Computed values

Q: What does scalar-relativistic ωB97M-V give for an isolated In⁰–Re⁰ atom pair (unrestricted formalism, lowest electronic state obtained) (remark: unlike r2SCAN's)?
A: The 2M_S at R = 0.9 Å is 0.00 and the 2M_S at R = 1.2 Å is 0.00.

Q: What does scalar-relativistic r²SCAN give for an isolated C⁰–Ne⁰ atom pair (unrestricted formalism, lowest electronic state obtained)?
A: The 2M_S at R = 2.4 Å is 2.

Q: What does scalar-relativistic ωB97M-V give for an isolated C⁰–Ag⁰ atom pair (unrestricted formalism, lowest electronic state obtained) (remark: unlike r2SCAN's)?
A: The 2M_S at R = 1 Å is 1 and the 2M_S at R = 1.1 Å is 1.

Task: estimate the scalar-relativistic ωB97M-V result for an isolated Co⁰–Re⁰ atom pair (unrestricted formalism, lowest electronic state obtained) (remark: unlike r2SCAN's).
Answer: 2M_S at R = 1.5 Å 2 and 2M_S at R = 1.8 Å 6